First-principles data

a shorted capacitor of polar (Pca21) Hf0.5Zr0.5O2 (001) between Ti-ended TiN(111) electrodes, 8 cation planes thick, ordered alloy, rock-salt TiN strained to fit the film, abrupt single-domain model, polarization counted from cubic fluorite, with 1/6 O removed for each outermost cation at its top interface, polarized away from the top interface / r²SCAN+rVV10 (remark: not checked against measurements; the film became distorted at an interface) / out-of-plane electric field in the film (negative if it opposes the polarization): -1.8 MV/cm
short-circuited capacitor of tetragonal P4mm BaTiO3(001) with Ir-terminated IrAl(001) electrodes, 16 cation planes thick, ending in TiO2 below and BaO above, CsCl-type IrAl strained to fit the film, abrupt single-domain model, polarized away from the top interface / RPBE on r²SCAN+rVV10 geometries (remark: not checked against measurements; the electrode is strained by up to 6.2%; carriers spilled into the film in r2SCAN+rVV10, so barriers and fields reflect a pinned band edge, not the interface) / out-of-plane electric field in the film (negative if it opposes the polarization): 0.3 MV/cm
a shorted capacitor of tetragonal (P4mm) KNbO3 (001) between Co-ended CoAl(001) electrodes, 17 cation planes thick, ending in NbO2, CsCl-type CoAl strained to fit the film, abrupt single-domain model / r²SCAN+rVV10 (remark: not checked against measurements; sensitive to the k-mesh; carriers spilled into the film in r2SCAN+rVV10, so barriers and fields reflect a pinned band edge, not the interface) / out-of-plane electric field in the film (negative if it opposes the polarization): -2.6 MV/cm
polar Pca2_1 Hf0.5Zr0.5O2(111) slab between the (0001) faces of two ruthenium electrodes shorted together, 6 cation planes thick, ordered alloy, hcp Ru strained to fit the film, abrupt single-domain model, polarization counted from cubic fluorite, with 1/4 O removed for each outermost cation at its top interface, polarized toward the top interface / RPBE on r²SCAN+rVV10 geometries (remark: not checked against measurements) / out-of-plane electric field in the film (negative if it opposes the polarization): 0.4 MV/cm